DFT results

Q: What does transition-state theory on ωB97M-V//r2SCAN+rVV10 give for the reaction SiMe2(nOct)(NMe2) → SiMe2(nOct)* + NMe2* (SiMe2(nOct)(NMe2) = (dimethylamino)dimethyl(octyl)silane) on amorphous Al2O3 surface with an OH density of 7.2 nm⁻² (2.22 nm² periodic slab, gas held at 10 Pa) (remark: r2SCAN+rVV10 missed its lab check on sticking probabilities; a lower path may exist; crowded by its periodic images; one patch of a glass that a learned potential made; other bonds change too; the product can fall back, so it assumes a further step that takes 1 s; the slab has a lower form; with estimated vibrations)?
A: The log10 of the net rate per site in s⁻¹, ignoring competing reactions (150 °C) is -15.5, the log10 of the net rate per site in s⁻¹, ignoring competing reactions (250 °C) is -12.7, the log10 of the net rate per site in s⁻¹, ignoring competing reactions (350 °C) is -13.6 and the log10 of the net rate per site in s⁻¹, ignoring competing reactions (450 °C) is -14.3.

Task: estimate the transition-state theory on optB88-vdW//r2SCAN+rVV10 result for the reaction Ru(tmm)(CO)3 → Ru(tmm)(CO)2* + CO* (Ru(tmm)(CO)3 = tricarbonyl(trimethylenemethane)ruthenium) at a full inhibitor layer of ethanol (bound by EtOH → C2H5O* + ½ H2; 5.7 per nm²), less one molecule per cell, on bare Ru(0001) (1.57 nm² cell, gas at 10 Pa) (remark: not checked against measurements; from a constrained structure, not a true saddle; the inhibitors move aside, over an unknown barrier; the rate leaves out the wait in a deeper state, so may be far too fast; the top may be a constrained point on the way into the layer; with estimated vibrations).
Answer: log10 of the net rate per site in s⁻¹, ignoring competing reactions (150 °C) -3.7, log10 of the net rate per site in s⁻¹, ignoring competing reactions (250 °C) -3.3 and log10 of the net rate per site in s⁻¹, ignoring competing reactions (350 °C) -3.5

Q: What does transition-state theory on rev-vdW-DF2//r2SCAN+rVV10 give for the reaction [Cl]* + Ru(EtCp)2 → EtCp* + [Cl]Ru(EtCp) (Ru(EtCp)2 = bis(ethylcyclopentadienyl)ruthenium) at a full inhibitor layer of trichloro(propyl)silane (bound by Si(nPr)Cl3 → SiC3H7Cl2* + Cl*; 2.0 per nm²), less one molecule per cell, on bare copper(111) (1.48 nm² periodic slab, gas held at 10 Pa) (remark: not checked against measurements; a lower path may exist; from a constrained structure, not a true saddle; the products lie above the transition state; with estimated vibrations)?
A: The log10 of the net rate per site in s⁻¹, ignoring competing reactions (150 °C) is -19.2, the log10 of the net rate per site in s⁻¹, ignoring competing reactions (250 °C) is -15.1 and the log10 of the net rate per site in s⁻¹, ignoring competing reactions (350 °C) is -12.4.

Task: estimate the transition-state theory on ωB97M-V//r2SCAN+rVV10 result for the reaction [C5H7O2]* + Ru(EtCp)2 → EtCp* + [C5H7O2]Ru(EtCp) (Ru(EtCp)2 = bis(ethylcyclopentadienyl)ruthenium) at a full inhibitor layer of acetylacetone (enol) (bound by Hacac + NH2* → C5H7O2* + NH3; 3.4 per nm²) on amorphous Si3N4, surface groups: 4.3 NH2/nm² + 4.3 NH/nm² (1.16 nm² periodic slab, gas held at 10 Pa) (remark: not checked against measurements; from a constrained structure, not a true saddle; its edge-sharing tetrahedra may be unusually reactive; one patch of a glass that a learned potential made; the final products' energy is unknown; the slab has a lower form; with estimated vibrations).
Answer: log10 of the net rate per site in s⁻¹, ignoring competing reactions (150 °C) -88.0, log10 of the net rate per site in s⁻¹, ignoring competing reactions (250 °C) -71.5 and log10 of the net rate per site in s⁻¹, ignoring competing reactions (350 °C) -60.2

Task: estimate the transition-state theory on r2SCAN+rVV10 result for the reaction Mo(MeCp)(CO)2(NO) → O* + C8H7MoNO2* (Mo(MeCp)(CO)2(NO) = dicarbonyl(methylcyclopentadienyl)(nitrosyl)molybdenum) at a full inhibitor layer of bis(dimethylamino)dimethylsilane (bound by SiMe2(NMe2)2 → SiC4H12N* + C2H6N*; 1.3 per nm²), less one molecule per cell, on bare tungsten(110) (1.48 nm² periodic slab, gas held at 10 Pa) (remark: not checked against measurements; an upper limit; with estimated vibrations).
Answer: log10 of the net rate per site in s⁻¹, ignoring competing reactions (150 °C) 4.2, log10 of the net rate per site in s⁻¹, ignoring competing reactions (250 °C) 4.2 and log10 of the net rate per site in s⁻¹, ignoring competing reactions (350 °C) 4.1

Q: What does transition-state theory on optB88-vdW//r2SCAN+rVV10 give for the reaction O-H* + Hf(OtBu)4 → O-Hf(OtBu)3* + tBuOH (Hf(OtBu)4 = tetrakis(tert-butoxo)hafnium) at a full inhibitor layer of ethanol (bound by EtOH + OH* → C2H5O* + H2O; 5.9 per nm²) on amorphous HfO2 surface with an OH density of 6.7 nm⁻² (1.19 nm² periodic slab, gas held at 10 Pa) (remark: not checked against measurements; a lower path may exist; crowded by its periodic images; from a constrained structure, not a true saddle; one patch of a glass that a learned potential made; the final products' energy is unknown; with estimated vibrations)?
A: The log10 of the net rate per site in s⁻¹, ignoring competing reactions (150 °C) is -60.4, the log10 of the net rate per site in s⁻¹, ignoring competing reactions (250 °C) is -50.4 and the log10 of the net rate per site in s⁻¹, ignoring competing reactions (350 °C) is -43.6.

Q: What does transition-state theory on rev-vdW-DF2//r2SCAN+rVV10 give for the reaction O-[C3H9Si]* + SiH2I2 → O-SiH2I* + [C3H9Si]I at a full inhibitor layer of (dimethylamino)trimethylsilane (bound by SiMe3(NMe2) + H* → SiC3H9* + C2H7N; 0.7 per nm²) on SiOCH, modeled as methylated amorphous SiO2 with 2.8 Si-CH3 and 1.4 OH per nm² (1.45 nm² periodic slab, gas held at 10 Pa) (remark: not checked against measurements; one patch of a glass that a learned potential made; the slab may have a lower form; with estimated vibrations)?
A: The log10 of the net rate per site in s⁻¹, ignoring competing reactions (250 °C) is -18.4, the log10 of the net rate per site in s⁻¹, ignoring competing reactions (400 °C) is -14.6 and the log10 of the net rate per site in s⁻¹, ignoring competing reactions (550 °C) is -12.1.

Task: estimate the transition-state theory on r2SCAN+rVV10 result for the reaction O-[C3H9Si]* + MoCl5 → O-MoCl4* + [C3H9Si]Cl at a full inhibitor layer of (dimethylamino)trimethylsilane (bound by SiMe3(NMe2) + H* → SiC3H9* + C2H7N; 2.5 per nm²), less one molecule per cell, on model ruthenium native oxide, disordered RuO2 on Ru(0001), OH density 3.8 per nm² (1.57 nm² periodic slab, gas held at 10 Pa) (remark: not checked against measurements; a surface atom is drawn up, over an unknown barrier; an unconfirmed saddle; its electronic state is in doubt; one patch of a glass that a learned potential made; other bonds change too; with estimated vibrations).
Answer: log10 of the net rate per site in s⁻¹, ignoring competing reactions (250 °C) -9.4, log10 of the net rate per site in s⁻¹, ignoring competing reactions (400 °C) -7.7 and log10 of the net rate per site in s⁻¹, ignoring competing reactions (550 °C) -6.6

Q: What does transition-state theory on optB88-vdW//r2SCAN+rVV10 give for the reaction O-H* + Ru(chd)(CO)3 → O-Ru(CO)3(chd·H)* (Ru(chd)(CO)3 = tricarbonyl(1,3-cyclohexadiene)ruthenium) on amorphous TiO2 with 4.1 OH per nm² (1.46 nm² cell, gas at 10 Pa) (remark: r2SCAN+rVV10 missed its lab check on sticking probabilities; one patch of a glass that a learned potential made; the product can fall back, so it assumes a further step that takes 1 s)?
A: The log10 of the net rate per site in s⁻¹, ignoring competing reactions (150 °C) is -2.8, the log10 of the net rate per site in s⁻¹, ignoring competing reactions (250 °C) is -5.2, the log10 of the net rate per site in s⁻¹, ignoring competing reactions (350 °C) is -6.9 and the log10 of the net rate per site in s⁻¹, ignoring competing reactions (450 °C) is -8.1.

Task: estimate the transition-state theory on r2SCAN+rVV10 result for the reaction Mo(NtBu)2(NMe2)2 → Mo(NtBu)2(NMe2)* + NMe2* (Mo(NtBu)2(NMe2)2 = bis(tert-butylimido)bis(dimethylamido)molybdenum) at a full inhibitor layer of butanethiol (bound by BuSH → C4H9S* + ½ H2; 5.9 per nm²), less one molecule per cell, on bare molybdenum(110) (1.54 nm² periodic slab, gas held at 10 Pa) (remark: not checked against measurements; a structure isn't fully relaxed; a surface atom is drawn up, over an unknown barrier; from a constrained structure, not a true saddle; its electronic state is in doubt; the final products' energy is unknown; with estimated vibrations).
Answer: log10 of the net rate per site in s⁻¹, ignoring competing reactions (150 °C) -68.7, log10 of the net rate per site in s⁻¹, ignoring competing reactions (250 °C) -57.0 and log10 of the net rate per site in s⁻¹, ignoring competing reactions (350 °C) -49.0

Task: estimate the transition-state theory on r2SCAN+rVV10 result for the reaction O-H* + MoCl5 → O-MoCl4* + HCl on amorphous WO3 with 4.1 OH/nm² (model of the native oxide on W) (1.46 nm² periodic slab, gas held at 10 Pa) (remark: this method missed its lab check on sticking probabilities; a lower path may exist; one patch of a glass that a learned potential made).
Answer: log10 of the net rate per site in s⁻¹, ignoring competing reactions (150 °C) -1.4, log10 of the net rate per site in s⁻¹, ignoring competing reactions (250 °C) 0.6, log10 of the net rate per site in s⁻¹, ignoring competing reactions (350 °C) 0.6 and log10 of the net rate per site in s⁻¹, ignoring competing reactions (450 °C) 0.6

Q: What does transition-state theory on ωB97M-V//r2SCAN+rVV10 give for the reaction [C2H5O]* + Hf(NMe2)4 → NMe2* + [C2H5O]Hf(NMe2)3 (Hf(NMe2)4 = tetrakis(dimethylamido)hafnium) at a full inhibitor layer of ethanol (bound by EtOH + OH* → C2H5O* + H2O; 4.7 per nm²), less one molecule per cell, on amorphous Ta2O5 surface with an OH density of 4.7 nm⁻² (1.27 nm² periodic slab, gas held at 10 Pa) (remark: not checked against measurements; in the adsorbed product the ligand only bridges to the surface; no saddle was found; one patch of a glass that a learned potential made; the products lie above the transition state; the slab has a lower form; with estimated vibrations)?
A: The log10 of the net rate per site in s⁻¹, ignoring competing reactions (150 °C) is 1.7, the log10 of the net rate per site in s⁻¹, ignoring competing reactions (250 °C) is 4.0 and the log10 of the net rate per site in s⁻¹, ignoring competing reactions (350 °C) is 4.0.